Simulation summary

Within AM05, InGa4AlSb6 (indium gallium aluminum antimonide) (P3m1, #156) is found to have a volume of 29.9 Å³/atom.
Within PET-MAD-S 1.6 (machine-learned potential), RbCdBiI6 (rubidium cadmium bismuth iodide) (P312, #149) (at 1.5 GPa) is found to have a volume of 42.4 Å³/atom.
VTaP2 (vanadium tantalum phosphide) (Pmc2_1, #26) was studied in DFT-LDA, where its energy of formation equals -0.89 eV/atom.
Within HSE06+BSE, NaLi3Be2S4 (Cm) is found to have a binding energy of the lowest direct exciton of 0.538 eV, an energy of the lowest bright exciton of 4.692 eV and a refractive index at 589 nm with excitons of 2.291.
CGe3Si4 (P-43m, #215) was studied in PET-OMat-S (machine-learned potential), where its volume equals 18.4 Å³/atom.
Rh2AlB2 (rhodium aluminum boride) (I4/mmm, #139) was studied in DFT-LDA, where its volume equals 10.7 Å³/atom.
Mg2Zn5O7 (magnesium zinc oxide) (R3m, #160) was studied in r²SCAN+rVV10, where its mean electron mass equals 0.25 m_e.
Within r²SCAN, AgBrI3Na3 (Pm-3m, #221) is found to have a static permittivity of 14.3.